Calculated properties

Task: estimate the HSE06 result for AlCo2Si2 (space group P-3m1, trigonal) (+0.75% biaxial strain parallel to (10-10)).
Answer: mean atomic volume 12.0 Å^3/atom

Task: estimate the PBEsol result for Ag2BGaSeTe3 (space group P1, triclinic).
Answer: mean atomic volume 25.2 Å^3/atom

Q: What does r²SCAN give for Mg5ZnO6 (space group P2/m)?
A: The mean atomic volume is 9.3 Å^3/atom.

Q: What does HSE06 give for AlAs3Ga3P (space group R3m, rhombohedral) (-2.4% biaxial strain parallel to (11-20))?
A: The mean atomic volume is 21.5 Å^3/atom.

Q: What does vdW-DF-cx give for Ni3InSn2 (space group P6/mmm) (+1.5% biaxial strain in the (0001) plane)?
A: The mean atomic volume is 17.7 Å^3/atom.

Task: estimate the PBEsol result for AlV2Zn2 (space group P1, triclinic).
Answer: mean atomic volume 13.8 Å^3/atom

Task: estimate the HSE06 result for AlBi2In (space group Pmmn, orthorhombic).
Answer: mean atomic volume 27.6 Å^3/atom

Task: estimate the PBEsol+D3(BJ) result for AsCaClMg (space group R-3m, rhombohedral) (remark: doubtful: it relaxed to a cell whose proportions differ from the given one's by over 8%).
Answer: mean atomic volume 22.9 Å^3/atom